Simulation summary

Compound, Symmetry, Functional, Calculated band gap [eV]
Te2 Tl1 Y1, P6_3/mmc, hybrid DFT (HSE06), 1.20